Simulation summary

rhombohedral BrF$_{2}$Rb(11-20) surface in R-3m, 6.8 Å film; HSE06; conduction band minimum below the vacuum level 2.14 eV
Pb4SnSe2Te3 in Imm2, (010) surface, 6.3 Å film; PBEsol; conduction band minimum below the vacuum level 3.36 eV
FrYO2 in P63/mmc, (11-20) surface, 5.3 Å film; PBEsol; conduction band minimum below the vacuum level 1.38 eV
monoclinic AlO$_{3}$V(100) surface in P2$_{1}$/m, 4.9 Å film; PBEsol+U (remark: not the ground state); conduction band minimum below the vacuum level 4.08 eV
S$_{4}$TeZr, neutral zirconium antisite on the tellurium site in a sheet, 36-atom cell; HISS; conduction band minimum below the vacuum level 4.57 eV
orthorhombic ISY in Pmmn, free-standing 2D crystal, 2 layers; r2SCAN+D3(BJ); conduction band minimum below the vacuum level 3.76 eV
monoclinic Li$_{4}$O$_{5}$Se(001) surface in C2/c, 11.6 Å film; r2SCAN; conduction band minimum below the vacuum level 2.27 eV
monoclinic CdSeTeZn(010) surface in Cc, 12.9 Å film; PBEsol; conduction band minimum below the vacuum level 4.05 eV
rhombohedral CsHSe(11-20) surface in R3m, 8.4 Å film; PBEsol; conduction band minimum below the vacuum level 1.77 eV
UO3 in P212121, (100) surface, 10.4 Å film; HSE06; conduction band minimum below the vacuum level 4.26 eV
trigonal ClIPb in P3m1, free-standing 2D crystal, 1 layer; MS0 (remark: doubtful); conduction band minimum below the vacuum level 3.60 eV
trigonal LaLi$_{2}$NaP$_{2}$(11-20) surface in P-3m1, 8.6 Å film; HSE06; conduction band minimum below the vacuum level 2.32 eV
monoclinic Ba$_{2}$CI$_{2}$N$_{2}$(010) surface in C2/m, 11.9 Å film; HISS; conduction band minimum below the vacuum level 1.46 eV
monoclinic Nb$_{2}$NiS$_{6}$ in C2/m, free-standing 2D crystal, 2 layers; HISS (remark: doubtful); conduction band minimum below the vacuum level 5.87 eV
tetragonal ordered Si$_{0.5}$Sn$_{0.5}$(001) surface in P4$_{3}$22, 5.9 Å film, hydrogen-capped; HSE06; conduction band minimum below the vacuum level 3.09 eV
tetragonal Br$_{2}$Cs(110) surface in I4/mmm, 13.8 Å film; MS2; conduction band minimum below the vacuum level 3.13 eV